Calculated properties

RhSn₄ (space group Pmmn) / PBE / heat of formation -0.2 eV per atom
Dy₄Ir₇Sn₆ (space group I4mm) / r²SCAN / heat of formation -0.6 eV per atom
Ti3O (space group P63/mcm) / PBEsol / heat of formation -1.4 eV per atom
Mn2Mo3O9F4 (space group P1) / r2SCAN+U / heat of formation -2.2 eV per atom
I₂O₃ (space group C2) / r2SCAN+rVV10 / heat of formation 0.0 eV per atom
BaCrAs2 (space group Imm2) / PBE / heat of formation -0.6 eV per atom
Ca₂H₃Br (space group P-3m1) / r2SCANh / heat of formation -1.1 eV per atom
MnFeO₂ (space group Pmc2₁) / r2SCAN+U / heat of formation -1.7 eV per atom
CrO2Cl2 (space group P21) / PBE / heat of formation -1.3 eV per atom
CoFeSiO₄ (space group Imma) / r2SCAN+U / heat of formation -2.1 eV per atom
Sr₃Mn₂Sb₂Te₂ (space group P-3m1) / r²SCAN / heat of formation -1.3 eV per atom
Na₂FePtO₄(OH) (space group C2/m) / r2SCAN+U / heat of formation -1.4 eV per atom